HSE run on Ir9 Ni1 V2 [P4/mmm], neutral point defect Va_Ni, 48-atom host supercell finished: density of states within about 0.4 eV of the Fermi energy = 0.590 states/eV per atom
r²SCAN+rVV10 run on Sn3 Te4 [R-3m], neutral point defect Neᵢ, 28-atom host supercell finished: largest host-atom relaxation distance = 0.170 Å
GGA-PBEsol run on C7 Hf5 Ta2 [P-1], neutral point defect Bᵢ, 28-atom host supercell (remark: doubtful: it relaxed to a cell whose proportions differ from the given one's by over 8%) finished: density of states within about 0.4 eV of the Fermi energy = 0.232 states/eV per atom
r²SCAN run on Cd1 Mg1 Te10 Zn8 [P1], neutral point defect Zn_Te (site 8 of 10), relative to the pure elements, supercell of 40 atoms (remark: doubtful) finished: defect formation energy = 3.63 eV
r²SCAN run on Nb4V2Mo3 [P-3m1], (10-10) surface, 11.6 Å film finished: density of states within about 0.2 eV of the Fermi energy = 1.012 states/eV per atom
PBEsol+DMFT run on iron monoboride [I4₁/amd] finished: largest paramagnetic-state d-shell local moment at long times = 1.080 μ_B, largest instantaneous d-shell magnetic moment = 1.962 μ_B, quasiparticle mass enhancement = 2.962
PET-OMat-S (machine-learned potential) run on YRh4NiGa2 [P4/mmm], neutral Ga vacancy (8-fold site), 32-atom cell, from the pure elements finished: defect formation energy = 3.18 eV
GGA-PBEsol run on In4 S3 Te1 [Pm], point defect Se_Te, 1 out of 4 finished: substitution energy E_sub = -0.58 eV
r²SCAN run on MgSc3Fe2 [P4/mmm], (110) surface, 11.0 Å film finished: average nearest-neighbour interatomic distance = 2.705 Å, distance between the top and bottom atomic planes of the slab = 9.794 Å, shortest interatomic distance = 2.588 Å
PBEsol+DMFT run on MoFePtNi, (100) film, about 7 Å thick finished: largest paramagnetic-state d-shell local moment at long times = 2.441 μ_B, largest instantaneous d-shell magnetic moment = 2.708 μ_B
HSE run on WRu3Al2, (110) film, about 8 Å thick ({110} on the underlying cubic axes), with Ni for the outermost Al finished: density of states within about 0.2 eV of the Fermi energy = 0.524 states/eV per atom
PET-MAD-S 1.6 (machine-learned potential) run on HfRh2Al5 [I4/mmm] finished: elastic constant C44 = 74.75 GPa, isotropic Poisson ratio (VRH) = 0.240, longitudinal wave velocity of the polycrystalline aggregate = 5.781 km/s, isotropic aggregate VS = 3.382 km/s, Debye temperature ΘD from the average sound velocity = 449.9 K
GGA-PBEsol run on O1 Sb2 Sr2 Zn2 [P6₃/mmc], neutral point defect Srᵢ, 42-atom host supercell finished: computed widest DOS gap near the Fermi level EF = 0.486 eV, computed gap between the highest occupied and lowest unoccupied levels = 0.000 eV
HSE run on Ba3SiO5 [I4/mcm], Ir substituting for Si, 1 in 4 finished: computed widest DOS gap near the Fermi level EF = 1.829 eV, computed gap between the highest occupied and lowest unoccupied levels = 1.829 eV, total spin moment per cell = 1 μ_B, highest spin moment of any atom = 0.426 μ_B
r²SCAN run on Ge1 Pb4 Te5 [I4] finished: volume = 33.7 Å³/atom
r²SCAN+rVV10 run on CoAg2Cu [R3m], (11-20) surface, 8.1 Å film (remark: doubtful: it includes the strain energy of another functional's geometry) finished: surface energy γ = 1.38 J/m²
HSE run on As2 Pt1 Y2, (11-20) slab, ca. 8 Å thick, in the ordered crystal's own setting, outermost Pt sites occupied by Ni finished: computed band gap = 0.37 eV
r²SCAN run on Al1 Ni2 Ti2 [P4/mbm], (100) face, 10.1-Å-thick slab finished: density of states within about 0.2 eV of the Fermi energy = 0.895 states/eV per atom
vdW-DF run on nickel tungstate [P2/c], (010) face, 11.2-Å-thick slab (remark: not the ground state) finished: electron affinity (EA) = 6.90 eV
GGA-PBEsol run on N2 P1 Sn1 Ti4 [P-6m2] finished: density of states within about 0.2 eV of the Fermi energy = 0.519 states/eV per atom
r²SCAN run on Au1 In4 Pd5 [P4/mmm], neutral point defect Pd_Au, relative to the pure elements, supercell of 40 atoms finished: defect formation energy = 0.00 eV
MS-B86bl run on Nb2 Pd2 Pt1 [Cmcm] (remark: doubtful: it includes the strain energy of another functional's geometry) finished: ΔE_mix vs. I4/mmm Nb₂Pt₃ and I4/mmm Nb₂Pd₃ = 18.75 meV per atom
r²SCAN run on Pd3 Rh1 [Pm-3m], neutral point defect Rh_Pd, 32-atom host supercell finished: density of states within about 0.4 eV of the Fermi energy = 1.596 states/eV per atom
GGA-PBEsol run on Co2 Si3 W1 [P-4m2], neutral point defect Co_Si (site 2 of 3), 24-atom host supercell (remark: doubtful: the moment doesn't fit the electron count, so bands are partly filled on this k-mesh) finished: total spin moment per cell = 2.265 μ_B, highest spin moment of any atom = 1.465 μ_B